DFT results

DFT-PBEsol predicts that anatase HfO$_2$ has a static k value of 12.8. In the lab, HfO2 (phase not stated) shows a static permittivity of 25 (gate dielectric).
DFT-PBE gives rock-salt MgS [Fm-3m] a static k value of 16.0. Measurements on it find a static permittivity of 11 (rock salt).
DFT-r2SCAN gives Mg2ZnO3 [P-3m1] a static k value of 13.5.
DFT (LDA) gives tetragonal Al1 Ga1 P2 [P$\bar{4}$m2, tetragonal] (keeping the GaAlAs$_2$ lattice) a static k value of 12.9.